Computed values

crystal, symmetry, system, functional, remark, result
NiCo₃Si₈, "Pm3̄m, no. 221", "neutral Ni antisite on the Si site, supercell size: 24 atoms", GGA-PBE, -, mean outward NN displacement Δr around the defect 0.033 Å; maximum host-atom displacement Δr_max 0.036 Å
Zr₂Si, "I4/mcm, no. 140", "(101) facet, 6.2-Å-thick slab", AM05, doubtful: it includes the strain energy of another functional's geometry, specific surface energy 2.27 J m-2
InAlSTe, C2, -, GGA-PBE, doubtful, hole effective mass (harmonic mean over directions) 0.522 m_0
α2-GaTi₃, -, "(0001) facet, 6.9-Å-thick slab", r2SCAN+SOC, doubtful: it includes the strain energy of another functional's geometry, specific surface energy 2.13 J m-2
ordered Mg₀.₅Cd₀.₅O, "Pm, no. 6", -, r²SCAN, -, electron effective mass m* 0.25 m_0
InScYN₃, "P3m1, no. 156", "(112̄0) facet, 8.4-Å-thick slab", revPBE, -, ionisation energy 3.11 eV
Fe₅Mn, "C2/m, no. 12", "(100) facet, 3.4-Å-thick slab", GGA-PBEsol, -, electronic DOS in a window of about ±0.2 eV centered on the Fermi energy 1.416 states/eV per atom; spin polarization near the Fermi level -2.74 %; maximum site-projected spin moment 2.593 μ_B
Al₅GaIn₂N₈, "P3m1, no. 156", "neutral missing N atom (site 8 of 8), 48-atom host supercell, chemical potentials taken from the elemental phases", GGA-PBE, -, defect formation enthalpy ΔH_f 4.37 eV
SnTiS₄, "I4̄, no. 82", "neutral missing Ti atom, 30-atom host supercell, chemical potentials taken from the elemental phases", PET-MAD-S 1.6 (machine-learned potential), -, defect formation enthalpy ΔH_f 5.15 eV
L12 LiAu₃, -, "(111) facet, 6.9-Å-thick slab", PW91, -, work function Φ 4.65 eV
TiVCN, "R3m, no. 160", "Nb-on-Ti substitution, 1 out of 7", GGA-PBEsol, -, unit-cell edge length a 2.957 Å; unit-cell edge length c 14.53 Å; average distance from the dopant site to its 6 nearest neighbors 2.143 Å; relative change in volume per atom 1.166 %
CoVSi, "F4̄3m, no. 216", "neutral vanadium antisite on the Co site, supercell size: 24 atoms", GGA-PBE, -, mean outward NN displacement Δr around the defect 0.050 Å; maximum host-atom displacement Δr_max 0.076 Å
InS, C2/m, "sheet, 3 layers", HSE06@PBE, -, ionisation energy 6.27 eV
CdCl2-type CoCl₂, -, "ultrathin sheet, 2 layers thick", LDA, -, maximum site-projected spin moment 2.465 μ_B
InBr₃, "C2/m, no. 12", "ultrathin sheet, 2 layers thick", HSE06@PBE, -, theoretical bandgap 3.81 eV
PtCu3, Pm-3m, "(111) surface, 4.3 Å film", GGA-PBE, -, specific surface energy 1.45 J m-2
phenacite-type Ge₃N₄, -, "(0001) facet, 7.7-Å-thick slab", PBE+D3, -, ionisation energy 5.96 eV
In4GaP5, Imm2, -, PET-OMat-S (machine-learned potential), -, E_f -0.26 eV per atom
TiTaSi4, F222, -, LDA, -, unit-cell edge length a 4.756 Å; lattice constant b 8.216 Å; unit-cell edge length c 8.519 Å; theoretical density 6.806 g/cm^3; average nearest-neighbor distance ⟨d_NN⟩ 2.519 Å; shortest interatomic contact 2.502 Å
ordered W₀.₅Mo₀.₅N, "P3m1, no. 156", "(112̄0) facet, 5.8-Å-thick slab", GGA-PBE, -, ionisation energy 4.15 eV
W₂TaS₆, -, ultrathin sheet, GGA-PBE, -, electronic DOS in a window of about ±0.4 eV centered on the Fermi energy 0.348 states/eV per atom
ordered ZnS₀.₅Se₀.₅, "R3m, no. 160", "(112̄0) facet, 3.9-Å-thick slab", HSE06@PBE, -, E_vac − E_CBM 2.98 eV
FeHfSi, "Pnma, no. 62", "(010) facet, 5.9-Å-thick slab", GGA-PBEsol, doubtful, electronic DOS in a window of about ±0.2 eV centered on the Fermi energy 0.989 states/eV per atom
CsCl-type SiRu, Pm-3m, "neutral C interstitial, 32-atom cell", GGA-PBEsol, -, maximum host-atom displacement Δr_max 0.333 Å